With r²SCAN+D4, we obtain for Cl6 Cu2 Zr1 (C2) a volume of 22.8 Å³/atom. With r²SCAN, we obtain for DyMoB4 (Pbam) a volume of 10.5 Å³/atom. With vdW-DF3-opt2, we obtain for Br4 Ca3 F4 Sr1 (P4mm) a volume of 20.0 Å³/atom. With HSE, we obtain for Pb3(BO3)2 (R-3c) a calculated band gap of 4.02 eV. With a calculation of masses (PBEsol's bands fitted to HSE06's, without spin-orbit coupling), we obtain for Li1 S1 Si5 (P-3m1) a complexity factor of the electrons in HSE06 of 15.8, a density-of-states mass of the electrons in HSE06 of 2.16 mₑ, an electron mass in HSE06, in the lightest direction of 0.24 mₑ, an electron mass in HSE06, in the heaviest direction of 4.32 mₑ, a least vertical distance from the electrons' band to the next, near its edge, in HSE06 of 0.26 eV and an assured complexity factor of the electrons in HSE06 of 15.8. With r²SCAN+rVV10, we obtain for As3 Ba2 Cd2 Li1 (P6_3/mmc) a volume of 27.1 Å³/atom. Calculations on SrAuSb (P63/mmc) with r²SCAN+rVV10 yield a net magnetic moment of 0.00 μB/atom. With r²SCAN, we obtain for sodium phosphorodithioate (P2_1/c) a density of 2.26 g/cm³, an energy above competing phases of 6 meV/atom and a cohesive energy of 4.01 eV/atom.